DFT results

formula, symmetry, method, computed bandgap [eV]
monoclinic La2CoGeO6, #14, r2SCAN+U, 3.26